{"compound": "Mo1 Se1 Te1", "system": "atomically thin sheet, parallel bilayer, Se-on-Te stacking", "method": "DFT-LDA", "computed minimum direct band gap [eV]": 0.831}
{"compound": "Sb2 Se2 Te1", "system": "atomically thin sheet, parallel bilayer, Se-on-Te stacking", "method": "HSE", "computed minimum direct band gap [eV]": 0.901}
{"compound": "Bi1 Sb1 Se1 Te2", "system": "atomically thin sheet, two monolayers stacked with a 180° twist, tellurium above bismuth", "method": "HSE06@PBE", "computed minimum direct band gap [eV]": 0.801}
{"compound": "cadmium indium aluminum sulfide CdInAlS4", "system": "atomically thin sheet, two monolayers stacked with a 180° twist, sulfur above sulfur", "method": "HSE06@PBE", "computed minimum direct band gap [eV]": 1.875}
{"compound": "gallium(II) sulfide (GaS)", "system": "atomically thin sheet, two monolayers stacked with a 180° twist, sulfur above sulfur", "method": "HSE06@PBE", "computed minimum direct band gap [eV]": 3.309}
{"compound": "SnSb2Te4", "system": "sheet, two layers, turned 180°, Te over Te", "method": "HSE06@PBE", "computed minimum direct band gap [eV]": 0.895}
{"compound": "Sb2 Se1 Te2", "system": "atomically thin sheet, parallel bilayer, Te-on-Sb stacking", "method": "PBE+D3(BJ)", "computed minimum direct band gap [eV]": 0.457}
{"compound": "S1 Te1 W1", "system": "atomically thin sheet, parallel bilayer, S-on-Te stacking", "method": "HSE", "computed minimum direct band gap [eV]": 0.811}